Computed values

[r2SCAN+rVV10] MgHg2ZnSe4 (space group I-42m): enthalpy of formation = -0.67 eV atom⁻¹